DFT results

K2CdPb (Cmcm) / r2SCAN with spin–orbit coupling (remark: The undoped crystal's own electrons and holes change the coefficient by 10 μV/K or more up to 10¹⁸ per cm³ at 300 K, up to 10¹⁹ at 600 K and up to 10²⁰ at 900 K, and the second set's often at heavier doping and lower temperature too. Those values hang on the gap, and on giving electrons and holes the same relaxation time. r2SCAN usually makes a gap too narrow. HSE06 gives these bands a gap of 0.36 eV) / intrinsic electrical conductivity divided by the relaxation time at 300 K: 0.041 ×10¹⁸ per Ω m s
Ba3SnP3 (P2_1/c) / HSE06 with spin–orbit coupling / undoped electrical conductivity over relaxation time along the best-conducting direction at 600 K: 2.3e-05 ×10¹⁸ per Ω m s / electrical conductivity divided by relaxation time (undoped, second-best conducting axis, 600 K): 1.2e-05 ×10¹⁸ per Ω m s / undoped σ/τ along the least conducting axis at 600 K: 4.6e-06 ×10¹⁸ per Ω m s
LaCuMg2S4 (Cmcm) / HSE06 with spin–orbit coupling / a-axis electrical conductivity per relaxation time σ/τ of the undoped material at 900 K: 1.9e-05 ×10¹⁸ per Ω m s / undoped electrical conductivity over relaxation time along the b axis at 900 K: 1.7e-05 ×10¹⁸ per Ω m s / intrinsic σ/τ along c at 900 K: 1.3e-05 ×10¹⁸ per Ω m s
FeTa2S6 (Cm) / HSE06 with spin–orbit coupling / undoped electrical conductivity over relaxation time along the best-conducting direction at 900 K: 0.00036 ×10¹⁸ per Ω m s / electrical conductivity divided by relaxation time (undoped, second-best conducting axis, 900 K): 0.00033 ×10¹⁸ per Ω m s / undoped σ/τ along the least conducting axis at 900 K: 4.5e-05 ×10¹⁸ per Ω m s
thallium pentaphosphide (Pmc2_1) / r2SCAN with spin–orbit coupling (remark: The undoped crystal's own electrons and holes change the coefficient by 10 μV/K or more up to 10¹⁸ per cm³ at 900 K, and the second set's often at heavier doping and lower temperature too. Those values hang on the gap, and on giving electrons and holes the same relaxation time. r2SCAN usually makes a gap too narrow. HSE06 gives these bands a gap of 1.67 eV) / intrinsic electrical conductivity divided by the relaxation time at 600 K: 2e-05 ×10¹⁸ per Ω m s
Bi8Te9 (R-3m) / r2SCAN with spin–orbit coupling (remark: The undoped crystal's own electrons and holes change the coefficient by 10 μV/K or more up to 10²⁰ per cm³ at 300 K, up to 10²⁰ at 600 K and up to 10²⁰ at 900 K, and the second set's often at heavier doping and lower temperature too. Those values, of which some even have their sign reversed, hang on the overlap, and on giving electrons and holes the same relaxation time. r2SCAN can close a real gap. HSE06 gives these bands no gap) / intrinsic σ/τ along c at 300 K: 0.81 ×10¹⁸ per Ω m s / intrinsic σ/τ along c at 600 K: 0.92 ×10¹⁸ per Ω m s / intrinsic σ/τ along c at 900 K: 1.5 ×10¹⁸ per Ω m s
CsSnPS4 (Pnma) / r2SCAN with spin–orbit coupling / intrinsic electrical conductivity divided by the relaxation time at 900 K: 2.9e-05 ×10¹⁸ per Ω m s
Ca3GaAs3 (Pnma) / r2SCAN with spin–orbit coupling (remark: The undoped crystal's own electrons and holes change the coefficient by 10 μV/K or more up to 10¹⁹ per cm³ at 900 K, and the second set's often at heavier doping and lower temperature too. Those values hang on the gap, and on giving electrons and holes the same relaxation time. r2SCAN usually makes a gap too narrow. HSE06 gives these bands a gap of 0.95 eV) / a-axis electrical conductivity per relaxation time σ/τ of the undoped material at 300 K: 1.6e-06 ×10¹⁸ per Ω m s / undoped electrical conductivity over relaxation time along the b axis at 300 K: 6.8e-06 ×10¹⁸ per Ω m s / intrinsic σ/τ along c at 300 K: 1.2e-06 ×10¹⁸ per Ω m s
diantimony trisulfide (R-3m) / HSE06 with spin–orbit coupling / intrinsic electrical conductivity divided by the relaxation time at 300 K: 1.7e-06 ×10¹⁸ per Ω m s
fibrous red elemental phosphorus / r2SCAN with spin–orbit coupling / undoped electrical conductivity over relaxation time along the best-conducting direction at 900 K: 0.00017 ×10¹⁸ per Ω m s
Bi6GeSe10 (R-3m) / HSE06 with spin–orbit coupling / intrinsic σ/τ along c at 300 K: 0.0039 ×10¹⁸ per Ω m s
BiAl2Se4 (P4/nnc) / HSE06 with spin–orbit coupling / a-axis electrical conductivity per relaxation time σ/τ of the undoped material at 900 K: 2.1e-05 ×10¹⁸ per Ω m s / intrinsic σ/τ along c at 900 K: 1.6e-05 ×10¹⁸ per Ω m s
β-zirconium(II) iodide / HSE06 with spin–orbit coupling / a-axis electrical conductivity per relaxation time σ/τ of the undoped material at 300 K: 2.5e-05 ×10¹⁸ per Ω m s / undoped electrical conductivity over relaxation time along the b axis at 300 K: 1.1e-05 ×10¹⁸ per Ω m s
BaMgAsF (P4/nmm) / r2SCAN with spin–orbit coupling / intrinsic electrical conductivity divided by the relaxation time at 900 K: 6.1e-05 ×10¹⁸ per Ω m s
SrZnSb2 (Pnma) / r2SCAN with spin–orbit coupling (remark: The undoped crystal's own electrons and holes change the coefficient by 10 μV/K or more up to 10²⁰ per cm³ at 300 K, up to 10²⁰ at 600 K and up to 10²¹ at 900 K, and the second set's often at heavier doping and lower temperature too. Those values, of which some even have their sign reversed, hang on the overlap, and on giving electrons and holes the same relaxation time. r2SCAN can close a real gap) / a-axis electrical conductivity per relaxation time σ/τ of the undoped material at 300 K: 6.6 ×10¹⁸ per Ω m s / a-axis electrical conductivity per relaxation time σ/τ of the undoped material at 600 K: 8.9 ×10¹⁸ per Ω m s / a-axis electrical conductivity per relaxation time σ/τ of the undoped material at 900 K: 10 ×10¹⁸ per Ω m s / undoped electrical conductivity over relaxation time along the b axis at 300 K: 8.6 ×10¹⁸ per Ω m s / undoped electrical conductivity over relaxation time along the b axis at 600 K: 20 ×10¹⁸ per Ω m s / undoped electrical conductivity over relaxation time along the b axis at 900 K: 41 ×10¹⁸ per Ω m s
Na2PdC2 (P-3m1) / HSE06 with spin–orbit coupling / a-axis electrical conductivity per relaxation time σ/τ of the undoped material at 900 K: 0.0017 ×10¹⁸ per Ω m s / intrinsic σ/τ along c at 900 K: 0.0031 ×10¹⁸ per Ω m s
AgPtAsS2 (Cmc2_1) / HSE06 with spin–orbit coupling / intrinsic electrical conductivity divided by the relaxation time at 300 K: 2.7e-06 ×10¹⁸ per Ω m s
SrIn2N2 (P6_3/mmc) / r2SCAN with spin–orbit coupling (remark: The undoped crystal's own electrons and holes change the coefficient by 10 μV/K or more up to 10¹⁹ per cm³ at 900 K, and the second set's often at heavier doping and lower temperature too. Those values hang on the gap, and on giving electrons and holes the same relaxation time. r2SCAN usually makes a gap too narrow. HSE06 gives these bands a gap of 1.12 eV) / intrinsic electrical conductivity divided by the relaxation time at 300 K: 1e-05 ×10¹⁸ per Ω m s
Ba5SrTe6 (C2/m) / HSE06 with spin–orbit coupling / undoped electrical conductivity over relaxation time along the best-conducting direction at 900 K: 3.2e-05 ×10¹⁸ per Ω m s / electrical conductivity divided by relaxation time (undoped, second-best conducting axis, 900 K): 3.2e-05 ×10¹⁸ per Ω m s / undoped σ/τ along the least conducting axis at 900 K: 3.1e-05 ×10¹⁸ per Ω m s
Sb2Se2S (R-3m) / r2SCAN with spin–orbit coupling (remark: The undoped crystal's own electrons and holes change the coefficient by 10 μV/K or more up to 10¹⁸ per cm³ at 300 K, up to 10¹⁹ at 600 K and up to 10²⁰ at 900 K, and the second set's often at heavier doping and lower temperature too. Those values hang on the gap, and on giving electrons and holes the same relaxation time. r2SCAN usually makes a gap too narrow. HSE06 gives these bands a gap of 0.18 eV) / intrinsic electrical conductivity divided by the relaxation time at 900 K: 1.9 ×10¹⁸ per Ω m s
In4Se3S (P6_3mc) / HSE06 with spin–orbit coupling / intrinsic electrical conductivity divided by the relaxation time at 600 K: 1.9e-05 ×10¹⁸ per Ω m s / intrinsic electrical conductivity divided by the relaxation time at 900 K: 0.0018 ×10¹⁸ per Ω m s
Y3CuGeSe7 (P6_3) / r2SCAN with spin–orbit coupling / a-axis electrical conductivity per relaxation time σ/τ of the undoped material at 600 K: 5.5e-06 ×10¹⁸ per Ω m s / intrinsic σ/τ along c at 600 K: 7.5e-06 ×10¹⁸ per Ω m s
MgPd2PtO6 (Cmmm) / HSE06 with spin–orbit coupling / intrinsic electrical conductivity divided by the relaxation time at 300 K: 0.0038 ×10¹⁸ per Ω m s / intrinsic electrical conductivity divided by the relaxation time at 600 K: 0.31 ×10¹⁸ per Ω m s / intrinsic electrical conductivity divided by the relaxation time at 900 K: 2.0 ×10¹⁸ per Ω m s
CdIn4Sb4Se (R3m) / HSE06 with spin–orbit coupling / intrinsic σ/τ along c at 300 K: 0.053 ×10¹⁸ per Ω m s / intrinsic σ/τ along c at 600 K: 0.32 ×10¹⁸ per Ω m s / intrinsic σ/τ along c at 900 K: 0.77 ×10¹⁸ per Ω m s
Ba2InGaS5 (Cmc21) / r2SCAN with spin–orbit coupling / a-axis electrical conductivity per relaxation time σ/τ of the undoped material at 900 K: 7.9e-05 ×10¹⁸ per Ω m s / undoped electrical conductivity over relaxation time along the b axis at 900 K: 3.2e-06 ×10¹⁸ per Ω m s / intrinsic σ/τ along c at 900 K: 1.3e-05 ×10¹⁸ per Ω m s
InTaO3 (C2/m) / r2SCAN with spin–orbit coupling / undoped electrical conductivity over relaxation time along the best-conducting direction at 900 K: 5e-05 ×10¹⁸ per Ω m s / electrical conductivity divided by relaxation time (undoped, second-best conducting axis, 900 K): 4.8e-05 ×10¹⁸ per Ω m s / undoped σ/τ along the least conducting axis at 900 K: 2.3e-05 ×10¹⁸ per Ω m s
CuCoZrS4 (Imma) / HSE06 with spin–orbit coupling / intrinsic electrical conductivity divided by the relaxation time at 600 K: 0.0013 ×10¹⁸ per Ω m s / intrinsic electrical conductivity divided by the relaxation time at 900 K: 0.045 ×10¹⁸ per Ω m s
LiB6C (Amm2) / HSE06 with spin–orbit coupling / a-axis electrical conductivity per relaxation time σ/τ of the undoped material at 900 K: 1.1e-05 ×10¹⁸ per Ω m s / undoped electrical conductivity over relaxation time along the b axis at 900 K: 4.7e-06 ×10¹⁸ per Ω m s / intrinsic σ/τ along c at 900 K: 9.4e-06 ×10¹⁸ per Ω m s
La2Zr2O5Se2 (I4/mmm) / r2SCAN with spin–orbit coupling / intrinsic electrical conductivity divided by the relaxation time at 900 K: 1.8e-05 ×10¹⁸ per Ω m s
Y6Ge3S14 (P3) / HSE06 with spin–orbit coupling / intrinsic electrical conductivity divided by the relaxation time at 900 K: 5.4e-05 ×10¹⁸ per Ω m s
SrLaAuS3 (Cmcm) / r2SCAN with spin–orbit coupling / intrinsic electrical conductivity divided by the relaxation time at 900 K: 4e-05 ×10¹⁸ per Ω m s
SrAg6F8 (R-3) / r2SCAN with spin–orbit coupling (remark: The undoped crystal's own electrons and holes change the coefficient by 10 μV/K or more up to 10¹⁸ per cm³ at 600 K and up to 10¹⁹ at 900 K, and the second set's often at heavier doping and lower temperature too. Those values, of which some even have their sign reversed, hang on the gap, and on giving electrons and holes the same relaxation time. r2SCAN usually makes a gap too narrow. HSE06 gives these bands a gap of 2.39 eV; The holes are so heavy that they may hop rather than move in bands, which the calculation assumes) / intrinsic electrical conductivity divided by the relaxation time at 600 K: 0.00035 ×10¹⁸ per Ω m s